When Pt(CH2CHCH2)2* on Si-terminated PtSi(011) (b < a < c) at a preadsorbed Pt coverage of 17.7 nm⁻² (1.58 nm² cell) is calculated with rev-vdW-DF2 (remark: the surface itself rearranges), the shortest bond from adsorbate Pt to surface Pt is 2.65 Å, the minimum bond length from adsorbed-species carbon to surface platinum is 2.06 Å, the d_max(C-C) within the adsorbate is 1.47 Å and the length of the longest Pt-C bond within the adsorbed species is 2.15 Å.